Simulation summary

We ran DFT (LDA) on a bilayer van der Waals heterostructure of ZrSe<sub>2</sub> on GaSe in the antiparallel AbbA CbA configuration (sites lettered from the bottom, anions in capitals, strained to a common lattice) (remark: not checked against measurements) and found that its sliding energy relative to the AbbA BaC registry is -31.59 meV per unit cell, its interlayer spacing d (between the facing atomic planes) is 2.878 angstrom, its change in electrostatic potential from the bottom vacuum to the top vacuum is -137.8 mV, its interlayer shear mode of rigid layers is 18.9 1/cm and its rigid-layer compressional mode frequency is 32.0 1/cm.

We ran rev-vdW-DF2 on an antiparallel bilayer of HfSe2 on GaSe midway between AbbA BaC and AbbA CbA stacking (sites lettered from the bottom, anions in capitals, strained to a common lattice) (remark: not checked against measurements; sensitive to the choice of valence shells) and found that its sliding energy relative to the AbbA BaC registry is 5.71 meV per unit cell and its interlayer spacing d (between the facing atomic planes) is 3.248 angstrom.

We ran optB86b-vdW on an antiparallel bilayer of CdI2-type CaCl2 on InSe in AbbA CbA stacking (sites lettered from the bottom, anions in capitals, strained to a common lattice) (remark: not checked against measurements; sensitive to the choice of valence shells) and found that its sliding energy relative to the AbbA BaC registry is 3.77 meV per unit cell and its interlayer spacing d (between the facing atomic planes) is 3.041 angstrom.

We ran HSE06-D3(BJ) on r²SCAN+rVV10 geometries on an antiparallel bilayer of HfS2 on GaS in AbbA CbA stacking (sites lettered from the bottom, anions in capitals, strained to a common lattice) (remark: not checked against measurements; sensitive to the layer spacing, which this method didn't relax) and found that its sliding energy relative to the AbbA BaC registry is -17.58 meV per unit cell.